Crystal, Space group, Method, Remark, Result
CaHgOCl2, P21/m, r2SCAN+rVV10, -, bulk modulus 34 GPa
Sr₅Mg₆Hg₄P₁₀, "C2/m, #12", DFT (r2SCAN), -, electronic dielectric permittivity ε_el (r2SCAN meta-GGA) 9.09
thorium monotelluride, "P6̄m2, #187", DFT (r2SCAN), -, formation energy -1.24 eV/atom
CsCl-type thorium monoselenide, -, "r2SCAN, harmonic", -, "softest optical mode frequency at the Γ point (r2SCAN, negative for an unstable mode) 129 cm⁻¹; highest Γ-point phonon frequency without LO-TO splitting (r2SCAN) 129 cm⁻¹; min. cell-doubling phonon freq. (r2SCAN, imaginary as negative) 70 cm⁻¹; r2SCAN most negative phonon frequency (0 if no imaginary modes) 0 cm⁻¹; maximum phonon frequency (r2SCAN) 154 cm⁻¹; ⟨ω_ph⟩ (r2SCAN) 116 cm⁻¹"
RhSe3, C2/m, r2SCAN+D4, -, volume per atom 21.6 Å³/atom
Tl₄(IO₃)I₃, "Cm, #8", "r2SCAN, of the electrons alone, at long wavelengths", -, birefringence magnitude 0.113; refractive index 2.340
RbNaSiO₃, "P2₁, #4", hybrid DFT (HSE06), -, computed minimum vertical gap between the valence and conduction bands 5.79 eV
ZnAl₃Sb₄, "P4̄3m, #215", "PBEsol, Reuss's bound at 300 K", -, PBEsol-calculated K_Reuss at 300 K 51 GPa
CsPd₄P₂, "Cmmm, #65", "PBE, from the Fermi surface", -, average plasma frequency ω_p 3.04 eV
HfIrSi, "P6̄2m, #189", DFT (PBEsol), -, volume per atom 15.4 Å³/atom
Li2Cd3SiAs4, P-42m, DFT (r2SCAN), -, formation energy -0.39 eV/atom
Pt₅HgSe, "P4/mmm, #123", r2SCAN+rVV10, -, magnetization M 0.00 μ_B/atom
A15 Nb₃Te, -, PBEsol with the coupling to phonons, -, Sommerfeld constant γ 8.02 mJ/(mol K²)
TbRh2In, Fm-3m, DFT (r2SCAN), 4f moments left out, magnetization M 0.00 μ_B/atom
TiNbSe₄, "P2/m, #10", "r2SCAN, from the optical spectrum", -, plasma frequency of the conduction electrons 3.22 eV
YBiWO₆, "C2, #5", DFT (r2SCAN), without LO-TO splitting, highest optical phonon frequency at Γ 891 cm⁻¹